Simulation summary

We ran HSEsol on ordered Sn<sub>2.25</sub>Si<sub>0.75</sub>O<sub>4</sub> in C222, #21 ((001) in-plane biaxial strain of +3%) and found that its theoretical band gap is 2.43 eV.
When Mo4SSe7 in Pm (+2.4% uniaxial strain along [100], other dimensions held) is calculated with HSE06@PBE, the theoretical band gap is 1.12 eV.
Experiment gives ZrSSe (P-3m1) a band gap of 1.46 eV (single crystal, n-type, approximate). We ran HSE06@PBE on ZrSSe in R3m, #160 and found that its theoretical band gap is 1.01 eV.
We ran r2SCAN on In8TeSSe6 in Cm (+1.6% biaxial strain in the (100) plane) and found that its theoretical band gap is 0.55 eV.
When ordered In<sub>0.5</sub>Al<sub>0.5</sub>As<sub>0.5</sub>P<sub>0.5</sub> in Pmm2, #25 is calculated with HSE06, the theoretical band gap is 1.82 eV.
When Cu<sub>4</sub>SnP<sub>10</sub> in R3m, #160 is calculated with LAK, the theoretical band gap is 0.82 eV.
Experimentally, YTaO4 (phase not stated) has an optical gap of 5.2 eV (luminescence excitation spectrum). We ran HSE06@PBE on YTaO4 in P-4m2 and found that its theoretical band gap is 4.39 eV.
When ordered Mg<sub>0.25</sub>Hg<sub>0.25</sub>Zn<sub>0.5</sub>S in P3m1, #156 ((0001) in-plane biaxial strain of -1.2%) is calculated with GLLB-SC, the theoretical band gap is 1.97 eV.
When Hf3W3Zn4 in Amm2 is calculated with PBE, the theoretical band gap is 0.00 eV.
When OsPAs in Pmn2<sub>1</sub>, #31 is calculated with BLYP, the theoretical band gap is 0.75 eV.
We ran HSE06@PBE on InNbO2Te2 in P21 (+2% uniaxial strain along [001], other dimensions held) and found that its theoretical band gap is 0.92 eV.
We ran HSE06@PBE on GeSi<sub>2</sub>N<sub>4</sub> in Pm, #6 (shear strain of +2.25% between the [001] and [010] directions) and found that its theoretical band gap is 5.19 eV.
When MgSn<sub>2</sub>O<sub>3</sub> in P2<sub>1</sub>/m, #11 (uniaxially strained by +2.4% along [010]) is calculated with HSE06@PBE, the theoretical band gap is 2.03 eV.
When GaAlAsP in Pm (-4.5% uniaxial strain along [010]) is calculated with HSE06@PBE, the theoretical band gap is 1.40 eV.
When W<sub>2</sub>MoO<sub>9</sub> in Cmmm, #65 is calculated with WC (remark: doubtful: the gap is so narrow that the bands may be crossed or inverted), the theoretical band gap is 0.13 eV.
When ScGaTa<sub>2</sub>O<sub>8</sub> in Imm2, #44 is calculated with LAK, the theoretical band gap is 3.14 eV.